crystal & space group & system & method & result \\
\hline
BeZn$_{3}$S$_{4}$ & I-42m, #121 & - & AM05+U & calculated bandgap energy 3.0 eV \\
ordered PbZr$_{0.5}$Ti$_{0.5}$O$_{3}$ & Cm, #8 & under biaxial strain of -1.5% in the (010) plane & SCAN & calculated E$_{g}$ (direct) 3.001 eV \\
Mg$_{2}$PtSi$_{2}$ & P4/mbm, #127 & - & DFT-LDA & D(E) averaged from about 0.2 eV below to about 0.2 eV above E$_{F}$ 0.276 states/eV per atom \\
TiPd$_{2}$Zn & P4/mmm, #123 & - & r2SCAN meta-GGA & crystallographic density D$_{x}$ 9.112 g/cc; average nearest-neighbour interatomic distance 2.691 angstrom; lattice constant a 3.234 angstrom; lattice constant c 5.681 angstrom; mean Zn-site bond distance (CN = 14) 2.867 angstrom \\